compound, space group, theory, most intense Raman peak [cm-1], area percentage of the strongest Raman peak, scattering efficiency of the most intense Raman band [×10⁻⁹ per cm per sr], Raman efficiency (total) [×10⁻⁹ per cm per sr], mean ε_∞
LiBF4, P3121, r²SCAN, 788, 50, 8.1, 16, 1.68
ordered Ge0.25Si0.75, P-4m2, r²SCAN, 495, 30, 2700, 9200, 12.33